Simulation summary

MgZnSe2 in P3m1; PET-OMAD-S (machine-learned potential); formation energy: -0.92 eV/atom